Computed values

P212121 BeO2H2(001) on P63mc BeO(11-20)
functional: r2SCAN+rVV10
interfacial work of separation: 1.53 J m-2
shortest interatomic distance across the interface: 1.64 Å
potential step due to the interface dipole: 0.517 eV

In4Bi3Sb (P-43m, no. 215)
functional: r2SCAN+rVV10
shear modulus: 18 GPa
Young's modulus E: 47 GPa

InGaSb2 (100) [zincblende (110)]/P (010) stack
functional: r2SCAN+rVV10
interfacial work of separation: 0.306 J m-2
shortest interatomic distance across the interface: 3.10 Å
potential step due to the interface dipole: -0.0650 eV

Zr3Al3C5 (0001) deposited on MgSiAs2 (100)
functional: r2SCAN+rVV10 with HSE06 band edges
remark: this method failed a lab check: a barrier's change between two metals on one substrate
n-type SBH: 0.460 eV
p-type SBH: 1.30 eV

monolayer HfNCl stacked on monolayer SiH
functional: r2SCAN+rVV10 with HSE06 band edges
conduction band offset E_c(HfNCl) − E_c(SiH): -1.44 eV

GaAs (110)/LaP (100) heterojunction
functional: r2SCAN+rVV10 with HSE06 band edges
valence band offset E_v(GaAs) − E_v(LaP): -0.355 eV
conduction band offset E_c(GaAs) − E_c(LaP): 0.876 eV

Ca2LaAu3 (Cmmm, no. 65)
functional: r²SCAN
magnetic moment: 0.00 μB per atom

Co6InGe (P4/mmm, no. 123), (101) surface
functional: r²SCAN
WF: 4.31 eV